DFT results

* CoErSi2 (space group I41/amd): r2SCAN+rVV10 volume per atom 15.6 A^3/atom
* RbTa(PO4)2 (space group C2/m): r2SCAN+rVV10 volume per atom 15.3 A^3/atom
* KSc3Bi2Te2 (space group R-3m): DFT-PBEsol volume per atom 28.9 A^3/atom
* Bi2Hg3Se2Cl8 (space group C2/m): DFT (r2SCAN) volume per atom 28.2 A^3/atom
* PbSc2C (space group P63/mmc): r2SCAN+rVV10 volume per atom 18.6 A^3/atom
* LiRaCl3 (space group P4/mbm): r2SCAN+rVV10 volume per atom 23.5 A^3/atom
* Sr2CdZnO4 (space group P21/m): hybrid DFT (HSE06) volume per atom 14.4 A^3/atom
* Sn3Ir2Li3 (space group R3m): DFT (r2SCAN) volume per atom 16.4 A^3/atom